Calculated properties

Compound & Space group & Theory & Remark & Result \\
\hline
SnCl4 & P2/c & optB88-vdW & doubtful: it includes the strain energy of another functional's geometry & enthalpy of formation -1.03 eV per atom \\
CrVO4-type PVO4 & - & GGA-PBE & not the ground state & lowest ω_opt(Γ) (< 0 if imaginary) 185.0 cm⁻¹ \\